compound & space group & case & theory & remark & result \\
\hline
tantalum hemicarbide (Ta$_{2}$C) & P$\bar{3}$m1 & O interstitial, most stable site, O next to 4 Ta, O taken from O2 gas & DFT (r2SCAN) & not checked against measurements & heat of solution without zero-point correction -2.29 eV; ZPE-corrected solution energy -2.21 eV \\
hafnia (HfO$_{2}$) & Pca2$_{1}$ & defect pair of an Al dopant on a Hf site and a missing O atom, charge +2, spin 1/2, on the O site with 4 Hf at a mean 2.18 Å, about C1 symmetry, nucleus: Al with 6 O at 1.92 to 1.96 Å, part of the defect, 1.93 Å from the atom with the most spin & hybrid DFT (HSE06) & the electron may be partly the host's own & ²⁷Al C$_{Q}$ 2.90 MHz; η$_{EFG}$ 0.38; atomic spin population (Voronoi partitioning) -0.009 electrons; s contribution to the site's PAW-sphere spin magnetisation -0.003 electrons; PAW-sphere p spin population of the atom -0.004 electrons; atomic d spin population ρ$_{d}$ (PAW sphere) -0.001 electrons \\
t-phase HfO$_{2}$ (space group P42/nmc) with 6.25 cation% Sr and 6.25 cation% Mo & - & stress-free, one quasi-random Hf28Sr2Mo2O64 cell & hybrid DFT (HSE06) & not checked against measurements; the tetragonal cell is distorted, and is tetragonal only on average & shortest cell edge in the pseudocubic setting 5.106 Å; intermediate pseudocubic lattice constant 5.138 Å; longest pseudocubic axis 5.191 Å \\
CH2CH2I adsorbed on Ru(0001) precovered with 5.9 Cl per nm² & - & 1.02 nm² cell & RPBE//rev-vdW-DF2 & the same calculation in rev-vdW-DF2 missed its lab check on clean surfaces & energy of formation from CH$_{4}$(g), HI(g) and H$_{2}$(g) 2.73 eV \\